## bare Cu(111) slab, surface Cu atom (bonded to 9 Cu, and to N of the adsorbate; 0.1 Å above the adsorbate-free surface's top heavy atom; one of 2 alike) beside intact adsorbed NH2, coverage 1.14 per nm²
PBEsol ΔSCF on r2SCAN+rVV10 geometries results
core-level Cu 2p3/2 binding energy (from the Fermi level, calibrated to one measured line): 932.54 eV
core-level Cu 2p3/2 binding-energy shift (relative to the substrate's own line): -0.27 eV